| Compound | Space group | Case | Theory | Remark | ΔE<sub>sub</sub> [eV] |
|---|---|---|---|---|---|
| YTaN2 | Pnma | Bi substituting for Y, 1 in 8 | PET-OMAD-S (machine-learned potential) | - | 6.16 |
| hexagonal GaTe | P63/mmc | Cd substituting for Te, 1 in 16 | PET-OMat-S+D3(BJ) (machine-learned potential) | - | 2.15 |
| HfSnS2Te2 | P-3m1 | I substituting for S, 1 in 8 | HSE06+D3(BJ) | doubtful: it includes the strain energy of another functional's geometry | 0.72 |
| wurtz-stannite Cu<sub>2</sub>CdSiS<sub>4</sub> | - | Ga substituting for Si (GaSi), 1-in-4 replacement | DFT-HSE06 | - | 0.98 |